Computed values

formula, symmetry, system, method, remark, result
Ba2MgB2S6, C2/m, -, HSE06 hybrid DFT, -, a 11.43 Å; unit-cell edge length b 6.418 Å; lattice constant c 7.711 Å
Ta2NbRu3, P4/mmm, "(110) surface, 8.6 Å film", r2SCAN meta-GGA, -, electron work function 4.60 eV
triclinic Cu2ZrSSeTe, P-1, "neutral Se on the Cu site (Se_{Cu}) (next to 1 Cu, 2 S, 2 Se and 2 Zr), 24-atom cell, from the pure elements", TM, doubtful: it includes the strain energy of another functional's geometry, ΔE_f 1.29 eV
tetragonal ordered MgSe0.5Te0.5, I-42d, "(110) surface, 4.4 Å film", r2SCAN+D4, -, surface energy σ 0.44 J/m^2